{"compound": "clean C54 TiSi2(001) surface", "system": "Se atom (bonded to 2 H, and to Ti of the surface) of intact adsorbed H2Se, coverage 0.64 × 10¹⁴ cm⁻²", "method": "RPBE ΔSCF on r²SCAN+rVV10 geometries", "remark": "its lab check passed, but had no case like this; the thin slab distorts; the surface is metastable, as it has a lower form; its calibration, in a metal, may not carry over; at best metastable, as a reacted form is lower", "core-level Se 3d5/2 binding energy (from the Fermi level, calibrated to one measured line) [eV]": 56.28}